DFT results

When SiO2 (space group C2/m) is calculated with r²SCAN, the density is 2.30 g/cm³ and the cohesive energy is 6.44 eV/atom. Experiment gives SiO2 (phase not stated) a density of 2.65 g/cm³ (crystalline). Experiment gives SiO2 (quartz, P3121) a cohesive energy of 6.45 eV per atom (298 K).

We ran HSE06 on ordered Sr0.5Ca0.5S (space group I41/amd, no. 141) and found that its theoretical least direct gap is 3.45 eV.

When Zn3VO5 (space group Pmn21, no. 31) is calculated with r²SCAN+U (remark: the magnetic order is undecided), the largest atomic moment is 0.75 μB, the magnetisation is 0.00 T and the lead of parallel spins over the best other order is 0.0 meV per magnetic atom.

We ran r²SCAN+U on Cu2MnGeO4 (space group Pmn21, no. 31) and found that its net magnetic moment is 0.00 μB per atom.

When ScFe4Ga8 (space group I4/mmm) is calculated with r²SCAN (remark: not an altermagnet), the spin polarisation of a current along its best direction is 0.00 %, the largest altermagnetic splitting is 0.00 eV and the mean altermagnetic splitting is 0.000 eV.

We ran G0W0 with spin-orbit coupling on AcInSe2 (space group I41/amd, no. 141) and found that its theoretical band gap is 1.14 eV.

When La2PtO5 (space group C2/c, no. 15) is calculated with r²SCAN, the density is 8.03 g/cm³, the energy above competing phases is 60 meV/atom and the cohesive energy is 6.03 eV/atom.

We ran r²SCAN+rVV10 on Bi2PdHfSe6 (space group P4/mmm) and found that its volume is 26.2 Å³ per atom.

We ran r²SCAN+rVV10 on TiAuZnSb (space group Cm, no. 8) and found that its density is 9.45 g/cm³, its cohesive energy is 3.60 eV/atom and its states at Fermi level is 0.505 per eV per atom.

When W4Sb2Se11 (space group P312, no. 149) is calculated with optB86b-vdW, the net magnetic moment is 0.00 μB per atom.

When a (331)-oriented Cs2AgAu surface (space group Fm-3m, no. 225) is calculated with r²SCAN, the surface energy is 0.19 J/m².

We ran r²SCAN on the (110) surface of Li3MoN3 (space group Cc) and found that its surface energy is 0.73 J/m².